DFT results

PET-OMAD-S (machine-learned potential) run on layered hexagonal AlN, pressurized to 10 GPa finished: lowest optical phonon at the zone centre (negative if imaginary) = 339.1 cm⁻¹
GGA-PBEsol run on ordered Cd0.5Zn0.5O (#156), under biaxial strain of +1% in the (0001) plane finished: lowest optical phonon at the zone centre (negative if imaginary) = 66.74 cm⁻¹
PET-OMAD-S (machine-learned potential) run on KSnSb (#186) finished: lowest optical phonon at the zone centre (negative if imaginary) = 32.42 cm⁻¹
r²SCAN run on MgSn (R-3m) finished: lowest optical phonon at the zone centre (negative if imaginary) = 135.6 cm⁻¹
PBE+D3(BJ) run on 1T-HfSe2 (#164), under biaxial strain of +2% in the (0001) plane finished: lowest optical phonon at the zone centre (negative if imaginary) = 98.66 cm⁻¹
PET-OMat-S (machine-learned potential) run on Na3PO4 (I-42m), on the lattice of Na3VO4 finished: lowest optical phonon at the zone centre (negative if imaginary) = 142.8 cm⁻¹
GGA-PBEsol run on ZB GaAs, under biaxial strain of -3% in the (001) plane finished: lowest optical phonon at the zone centre (negative if imaginary) = 273.7 cm⁻¹
SevenNet-l3i5 (machine-learned potential) run on Lu2Pb2O7 (#12) finished: lowest optical phonon at the zone centre (negative if imaginary) = -122.6 cm⁻¹
r²SCAN run on SbSe3 (#123), +3.6% shear, axes [001] and [100] finished: lowest optical phonon at the zone centre (negative if imaginary) = 42.69 cm⁻¹
PET-OMat-S (machine-learned potential) run on Mo3Co8Al (#160) finished: lowest optical phonon at the zone centre (negative if imaginary) = -46.91 cm⁻¹
MACE-MPA-0 (machine-learned potential) run on ScAlGa2O6 (#8) finished: lowest optical phonon at the zone centre (negative if imaginary) = 91.68 cm⁻¹
PET-OMat-S (machine-learned potential) run on B6P (#166), pressurized to 6 GPa finished: lowest optical phonon at the zone centre (negative if imaginary) = 333.8 cm⁻¹
GGA-PBE run on Ti2CN (#164) finished: lowest optical phonon at the zone centre (negative if imaginary) = 233.7 cm⁻¹
GGA-PBEsol run on ordered Hf0.5Zr0.5O2 (#65), under biaxial strain of -1% in the (001) plane finished: lowest optical phonon at the zone centre (negative if imaginary) = 98.06 cm⁻¹, mean electronic relative permittivity = 4.951, long-wavelength refractive index (mean over directions) = 2.225
PET-MAD-S 1.6+D3(BJ) (machine-learned potential) run on CdZn2O3 (#119) finished: lowest optical phonon at the zone centre (negative if imaginary) = 77.93 cm⁻¹
SevenNet-l3i5 (machine-learned potential) run on SiGeAs2O (#4) (remark: doubtful: it relaxed to a cell whose proportions differ from the given one's by over 8%) finished: lowest optical phonon at the zone centre (negative if imaginary) = 34.98 cm⁻¹